[DFT-LDA] orthorhombic Hf2Mn3Ge4 (Fmmm): density of states within about 0.4 eV of the Fermi energy = 0.561 states/eV per atom, spin polarization near the Fermi level = 13.87 %, largest single-site spin moment (m_max) = 1.825 μB
[MACE-MPA-0+D3(BJ) (machine-learned potential)] tetragonal ZrTiNi2Ge2 (P-4m2): GH = 75.69 GPa, E_Hill = 195.3 GPa, mixing energy relative to TiNiGe and ZrNiGe in the F-43m structure = 8.897 meV per atom, Poisson's ratio (Hill) = 0.290, polycrystalline longitudinal sound velocity = 5.987 km/s, aggregate shear-wave velocity VS = 3.254 km/s
[HSE12s] monoclinic Hf2TiS4Se2 (C2/m) (remark: doubtful: the run may have ended in a false, metastable or unconverged electronic or spin state): calculated band gap Eg = 1.09 eV
[r2SCAN meta-GGA] orthorhombic Ti3MoGa2 (010) (Cmmm), film 12.9 angstroms in thickness: nearest-neighbor distance averaged over all atoms = 2.690 angstrom, separation of the film's two opposite outermost atomic planes = 10.78 angstrom, minimum nearest-neighbour distance = 2.641 angstrom
[HISS+SOC] hexagonal CsMo3S3 (P63/m): calculated band gap Eg = 0.00 eV
[OFR2] hexagonal Mg3Hf3Zr (P63/m): calculated band gap Eg = 0.00 eV
[HSE06 hybrid DFT] hexagonal AuCuGa2O4 (P-6m2): calculated lowest direct bandgap = 2.884 eV
[r2SCAN meta-GGA] trigonal Pd2Au3In3 (P31m): lattice parameter along the a axis = 7.197 angstrom, c = 3.294 angstrom
[DFT-LDA] triclinic Si2Te2I (P-1), P incorporated on the Si sublattice (P_Si) (next to 1 Si and 3 Te), site fraction 1/12 (remark: doubtful: it includes the strain energy of another functional's geometry): ΔE_sub = 1.12 eV
[MACE-MPA-0 (machine-learned potential)] trigonal Hf2ZrC2N (11-20) (P3m1), film 6.5 angstroms in thickness: surface energy γ = 2.92 J/m²
[r2SCAN meta-GGA] CdSn4Te5 (I4/m): average volume per atom = 31.4 Å³/atom
[PBEsol+DMFT] tetragonal MgMnSi (P4/nmm), neutral Mg-site vacancy (V_Mg), periodic cell with 24 atoms: largest paramagnetic-state d-shell local moment at long times = 1.824 μB, highest instantaneous on-site magnetic moment of the d electrons = 2.537 μB